With B3LYP-D4/C-PCM, we obtain for the saddle point for cleavage of the Hf-O bond of the Hf(OH)3-OHf(OH)3 model cluster of HfO2 by H2O, in aqueous solution (1 further explicit water, in pure water, hydrolysis; at this point: Hf-O breaks) a Hf-O distance (bond to the leaving group) of 3.232 Å and a magnitude of the imaginary frequency of 88 cm-1.
Calculations on a Zn atom (bonded to 4 O at 1.95 to 1.98 Å) in amorphous multicomponent oxide with In, Ga and Zn cations in a mole ratio of 1:3:6 (defect-free, quenched sample 5) with HSE06 on r²SCAN geometries (remark: such values missed their lab check; a learned potential made the glass) yield a quadrupole coupling C_Q of ⁶⁷Zn of 11.0 MHz.
Calculations on the aqueous cleavage of the Ge-H bond of GeH(SiH3)2-H (a cluster model of SiGe) by HF2⁻ with NH4⁺ (3 further explicit waters, etchant at 1 mol/L, its parts already together, direct path with no adduct) with ωB97M-V/C-PCM//B3LYP-D4 (remark: this method missed its lab check) yield a Gibbs energy of the reactant complex relative to the separated reactants (25 °C) of 36.5 kJ/mol, a Gibbs energy of the transition state relative to the separated reactants (Ge-F forms, Ge-H breaks and H transfer, 25 °C) of 139.8 kJ/mol and a Gibbs energy of the product complex relative to the separated reactants (25 °C) of 25.6 kJ/mol.
Calculations on B on C's site next to B on C's site in 3C-SiC (F-43m) (3C polytype, charge +1, spin 1/2, about Cs symmetry, nucleus: Si with 2 C at 1.83 to 1.84 Å and 2 B at 1.98 Å, 1.98 Å from the atom with the most spin) with DD-PBE0 on HSE06 geometries (remark: probably depends on the cell's size) yield a net spin on the atom (in its Voronoi cell) of 0.001 electrons.
With DFT (r2SCAN), we obtain for an added Be atom in a-Ru70Ta30 (relaxed from the largest voids, mean over sites) (remark: this method missed its lab check; a learned potential made the glass; some hops end in hardly any well; single hops understate the barrier to diffusion) a barrier of the easiest single hop of 1.22 eV.
With rev-vdW-DF2//r²SCAN+rVV10, we obtain for the ligand transfer F* + Zn(CH3)2 → CH3* + ZnF(CH3), which hands CH3 to a top In atom (originally bonded to 3 O and 3 F) on In2O3(111) (bixbyite, Ia-3, fluorinated surface, 3.4 F/nm²) (1.78 nm² cell) (remark: not checked against measurements) a reaction energy (from the separated reactants to the separated products) of 0.76 eV, a reaction energy (from the separated reactants to the adsorbed products, before desorption) of -0.44 eV and a desorption energy of the gaseous product of 1.20 eV.
Calculations on a single Y adatom on θ-TaN(0001), with a full layer of NH in the places of the next N with transition-state theory on RPBE (remark: the same calculation in r2SCAN+rVV10 missed its lab check on barriers; it has partly or wholly broken a bond of the surface; an idealized termination; the prefactor is assumed, and may be tenfold off) yield a rate per path of hopping in the easiest direction (25 °C) of 6.8e-16 s⁻¹, a rate per path of hopping in the easiest direction (100 °C) of 3.6e-10 s⁻¹, a rate per path of hopping in the easiest direction (250 °C) of 0.0013 s⁻¹ and a rate per path of hopping in the easiest direction (400 °C) of 5.8 s⁻¹.
With transition-state theory with Eckart tunneling on r²SCAN-D4//ωB97X-D3(BJ), we obtain for the gas-phase protolysis Ru(EtCp)(dmpd) + HCOOH → Ru(HCOO)(dmpd) + EtCpH (EtCpH: 1-ethylcyclopentadiene, dmpd: 2,4-dimethylpentadienyl) (remark: the same calculation in ωB97M-V missed its lab check on rates) a log10 of the rate constant in cm³ molecule⁻¹ s⁻¹ (100 °C, high-pressure limit) of -33.9, a log10 of the rate constant in cm³ molecule⁻¹ s⁻¹ (200 °C, high-pressure limit) of -29.9, a log10 of the rate constant in cm³ molecule⁻¹ s⁻¹ (300 °C, high-pressure limit) of -27.2 and a log10 of the rate constant in cm³ molecule⁻¹ s⁻¹ (400 °C, high-pressure limit) of -25.3.
Calculations on a substitutional technetium impurity at the tin site in rutile tin dioxide (charge +1, spin 1, about C2h symmetry, nucleus: O with 1 Tc at 1.95 Å and 2 Sn at 2.14 Å, 1.95 Å from the atom with the most spin, mean of 2 alike) with hybrid DFT (HSE06) yield a principal ¹⁷O hyperfine value (smallest in size) of 2.96 MHz, a principal ¹⁷O hyperfine value (middle in size) of -4.01 MHz, a principal ¹⁷O hyperfine value (largest in size) of 9.70 MHz and a core-polarization part of the isotropic ¹⁷O hyperfine coupling of -1.10 MHz.
Calculations on a substitutional osmium impurity at the zirconium site in monoclinic zirconium dioxide (charge -3, spin 1/2, about C1 symmetry, nucleus: O with 2 Zr at 2.03 to 2.18 Å and 1 Os at 2.09 Å, 2.09 Å from the atom with the most spin) with r²SCAN on HSE06 geometries (remark: this charge is never the stable one; in a test radical the isotropic part was over 25% off the all-electron value) yield an isotropic ¹⁷O hyperfine coupling a of 0.09 MHz and an axial ¹⁷O hyperfine coupling b (A∥ = a + 2b) of -1.18 MHz.
With harmonic transition-state theory on rev-vdW-DF2, we obtain for the reaction N2H4* → NH2NH* + H* on Ru(10-15) precovered with 1.8 PhEt per nm² (1.69 nm² cell, PhEt: ethylbenzene) (remark: this method missed its lab check on clean surfaces' barriers) a log10 of the forward rate constant in s⁻¹ (200 °C) of 9.0, a log10 of the forward rate constant in s⁻¹ (300 °C) of 9.7, a log10 of the forward rate constant in s⁻¹ (400 °C) of 10.3 and a log10 of the backward rate constant in s⁻¹ (300 °C, per site at unit coverages) of 1.8.
Calculations on gaseous Hf(OMe)4(AsH3) (name: (arsine)tetramethoxohafnium) with G0W0@ωB97X-D3(BJ)//ωB97X-D3(BJ) (remark: not checked against measurements) yield a binding energy of occupied level 13 (counted from the highest, with levels of like energy grouped) of 21.1 eV, a binding energy of occupied level 14 (counted from the highest, with levels of like energy grouped) of 21.5 eV and a binding energy of occupied level 15 (counted from the highest, with levels of like energy grouped) of 29.6 eV.
With DD-r²SCAN, we obtain for an oxygen monovacancy neighboring a nitrogen-on-oxygen antisite defect in sinoite (disilicon dinitride oxide) (in its lowest form at each charge) (remark: the supercell may bias an open shell's anisotropy; not checked against measurements) a lowest principal value of the elastic dipole (positive if it expands the crystal) (charge 0) of -14.3 eV, a middle principal value of the elastic dipole (positive if it expands the crystal) (charge 0) of -3.8 eV and a highest principal value of the elastic dipole (positive if it expands the crystal) (charge 0) of -0.8 eV.
Calculations on one CO2 molecule in amorphous-phase GeS2 (at one cell's bottleneck, in a ring of 10 Ge and 10 S atoms, centred 2.76 Å from the nearest atom of the undisturbed glass, closest contact O to S 2.96 Å) with r²SCAN+rVV10 (remark: not checked against measurements; a learned potential made the glass) yield a barrier to permeation (highest point of the easiest path through the glass, relative to the free gas) of -0.09 eV, a barrier to diffusion (highest point of the easiest path through the glass, relative to the lowest site) of 0.31 eV and a zero-point correction to the barrier to permeation of 0.02 eV.
With ωB97M-V/SMD//B3LYP-D4, we obtain for Si-Si bond cleavage in SiH2(SiH3)-SiH3 (a cluster model of silicon) by HF2⁻ in aqueous solution (1 further explicit water, etchant at 1 mol/L, associative path) (remark: this method missed its lab check; with so few waters the separated reactants lie too high, so the etchant seems too reactive) a Gibbs energy of the reactant complex relative to the separated reactants (25 °C) of 34.0 kJ/mol, a Gibbs energy of the first transition state relative to the separated reactants (Si-F forms, 25 °C) of 66.0 kJ/mol, a Gibbs energy of the intermediate relative to the separated reactants (adduct, 25 °C) of 61.8 kJ/mol, a Gibbs energy of the second transition state relative to the separated reactants (Si-Si breaks and 2 H transfers, 25 °C) of 109.0 kJ/mol and a Gibbs energy of the product complex relative to the separated reactants (25 °C) of -70.3 kJ/mol.
With DFT (PBEsol), we obtain for the band of the umbrella of CH3 bonded to C (mixed with the bend of CH bonded to two C and Ru; C-C stretch of CH bonded to two C and Ru; 2 modes per cell) at the reacting site before the step O-Ru(EtCp)* + N2H4 → O-Ru(NHNH2)* + EtCpH (earlier: Ru(EtCp)(dmpd) binds at O-H and loses dmpd as Hdmpd; dmpd = 2,4-dimethylpentadienyl) on α-cristobalite SiO2(101) surface with 4.9 single silanol groups per nm² (1.6 nm² cell) (remark: not checked against measurements; another conformer than in r2SCAN+rVV10) an infrared intensity (per cell, field normal to the surface) of 1.1 km/mol.